DFT results

formula  symmetry  theory  remark  formation energy [eV atom⁻¹]  lab value
Tl5Sn3  P4/mmm, tetragonal  r²SCAN  -  0.08  -
In4GaAlAs6  Cm  r²SCAN+D3(BJ)  doubtful: it includes the strain energy of another functional's geometry  -0.40  -
CuAg  P21/m, monoclinic  GGA-PBEsol  -  0.11  -
AgHg2InSe2S2  P1, triclinic  HSE  doubtful: it includes the strain energy of another functional's geometry  -0.40  -
SrTaB4  P6/mmm, hexagonal  GGA-PBEsol  -  -0.45  -
ZrSi2  P6422  r²SCAN  -  -0.49  ZrSi2 (orthorhombic, Cmcm): formation enthalpy = -159.4 kJ/mol, or -0.5507 eV/atom (298 K)
In4B2N4AsP  Cm, monoclinic  r²SCAN  -  -0.18  -
Ga7P2As4Sb  R3m, rhombohedral  GGA-PBEsol  -  -0.28  -